1. SrC6F (P-6m2): r2SCAN spin polarization of the current (negative for minority spin) 0.00 %
2. HoScHg (Pnma): r2SCAN spin polarization of the current (negative for minority spin) 0.00 %, minimum plasma frequency over all directions 1.49 eV, ωp (maximum over directions) 1.53 eV, resistivity × mean free path (ρλ) 62.9 10⁻¹⁶ Ω m², ρλ along the best axis 57.6 10⁻¹⁶ Ω m², ρ0λ along the worst transport axis 71.2 10⁻¹⁶ Ω m²
3. In3BrCl3 (R3c): r2SCAN+rVV10 spin polarization of the current (negative for minority spin) 0.00 %, RMS Fermi velocity vF,rms 2.05 10⁵ m/s, minimum plasma frequency over all directions 1.20 eV, resistivity × mean free path (ρλ) 53.9 10⁻¹⁶ Ω m², ρλ along the best axis 36.9 10⁻¹⁶ Ω m², ρ0λ along the worst transport axis 70.2 10⁻¹⁶ Ω m²
4. Bi4InS7 (Cm): r2SCAN+rVV10 spin polarization of the current (negative for minority spin) 0.00 %, RMS Fermi velocity vF,rms 3.38 10⁵ m/s, minimum plasma frequency over all directions 1.57 eV, resistivity × mean free path (ρλ) 39.4 10⁻¹⁶ Ω m², ρλ along the best axis 30.1 10⁻¹⁶ Ω m², ρ0λ along the worst transport axis 66.7 10⁻¹⁶ Ω m²
5. Li2In3Sn3 (R-3m): r2SCAN spin polarization of the current (negative for minority spin) 0.00 %, minimum plasma frequency over all directions 1.01 eV, ωp (maximum over directions) 2.77 eV, resistivity × mean free path (ρλ) 53.9 10⁻¹⁶ Ω m², ρλ along the best axis 38.7 10⁻¹⁶ Ω m², ρ0λ along the worst transport axis 251.3 10⁻¹⁶ Ω m²
6. PtHgSb (F-43m): r2SCAN+rVV10 spin polarization of the current (negative for minority spin) 0.00 %, RMS Fermi velocity vF,rms 10.04 10⁵ m/s, minimum plasma frequency over all directions 6.23 eV, resistivity × mean free path (ρλ) 13.0 10⁻¹⁶ Ω m², ρλ along the best axis 13.0 10⁻¹⁶ Ω m², ρ0λ along the worst transport axis 13.0 10⁻¹⁶ Ω m²
7. Cu2Si2As3P (C2): r2SCAN spin polarization of the current (negative for minority spin) 0.00 %, minimum plasma frequency over all directions 3.55 eV, ωp (maximum over directions) 3.67 eV, resistivity × mean free path (ρλ) 18.4 10⁻¹⁶ Ω m², ρλ along the best axis 17.7 10⁻¹⁶ Ω m², ρ0λ along the worst transport axis 19.4 10⁻¹⁶ Ω m²
8. Ba2BiMgO6 (Fm-3m): r2SCAN spin polarization of the current (negative for minority spin) -100 %, minimum plasma frequency over all directions 1.52 eV, ωp (maximum over directions) 1.52 eV, resistivity × mean free path (ρλ) 35.0 10⁻¹⁶ Ω m², ρλ along the best axis 35.0 10⁻¹⁶ Ω m², ρ0λ along the worst transport axis 35.0 10⁻¹⁶ Ω m²
9. W3Al (Pm-3n): r2SCAN spin polarization of the current (negative for minority spin) 0.00 %, minimum plasma frequency over all directions 4.64 eV, ωp (maximum over directions) 4.64 eV, resistivity × mean free path (ρλ) 13.3 10⁻¹⁶ Ω m², ρλ along the best axis 13.3 10⁻¹⁶ Ω m², ρ0λ along the worst transport axis 13.3 10⁻¹⁶ Ω m²
10. Sc3HfN4 (P63/mmc): r2SCAN spin polarization of the current (negative for minority spin) -15 %, minimum plasma frequency over all directions 1.70 eV, ωp (maximum over directions) 2.99 eV, resistivity × mean free path (ρλ) 32.4 10⁻¹⁶ Ω m², ρλ along the best axis 25.1 10⁻¹⁶ Ω m², ρ0λ along the worst transport axis 77.5 10⁻¹⁶ Ω m²
11. Hf2CN (P4/mmm): r2SCAN spin polarization of the current (negative for minority spin) 0.00 %, minimum plasma frequency over all directions 6.41 eV, ωp (maximum over directions) 6.84 eV, resistivity × mean free path (ρλ) 11.3 10⁻¹⁶ Ω m², ρλ along the best axis 10.7 10⁻¹⁶ Ω m², ρ0λ along the worst transport axis 11.6 10⁻¹⁶ Ω m²
12. Sc7Ni2Ga (Pmmn): r2SCAN spin polarization of the current (negative for minority spin) 0.00 %, minimum plasma frequency over all directions 0.39 eV, ωp (maximum over directions) 1.29 eV, resistivity × mean free path (ρλ) 56.4 10⁻¹⁶ Ω m², ρλ along the best axis 32.5 10⁻¹⁶ Ω m², ρ0λ along the worst transport axis 267.8 10⁻¹⁶ Ω m²